Simulation summary

Crystal & Symmetry & System & Theory & Remark & Result \\
\hline
WO3 & P21/c & Ti on W's site & HSE06 & this charge state isn't settled & distance between Ti and its nearest neighbor O in the +2 charge state 1.76 Å; off-centre displacement of the Ti atom at charge +2 0.63 Å; distance between Ti and its nearest neighbor O in the +1 charge state 1.77 Å; off-centre displacement of the Ti atom at charge +1 0.48 Å; distance between Ti and its nearest neighbor O in the -2 charge state 1.74 Å; off-centre displacement of the Ti atom at charge -2 0.07 Å \\
cubic Y2O3 & Ia-3 & Ti on Y's site, on the 8a site with 6 O neighbours at a mean 2.28 Å & r²SCAN & this charge state isn't settled & distance between Ti and its nearest neighbor O in the -2 charge state 2.05 Å; off-centre displacement of the Ti atom at charge -2 0.01 Å \\